Computed values

1. HfN [Fm-3m, No. 225], copper atoms randomly occupying hafnium lattice sites, 2.9 defects per 100 lattice sites, i.e. 6% of the Hf sublattice: GGA-PBEsol smallest nearest-neighbour separation between copper atoms 2.55 angstrom, d_min(Cu–Hf) 2.69 angstrom, d_min(Cu–N) 1.82 angstrom, smallest nearest-neighbour separation between hafnium atoms 3.05 angstrom, d_min(Hf–N) 2.14 angstrom, smallest nearest-neighbour separation between nitrogen atoms 2.96 angstrom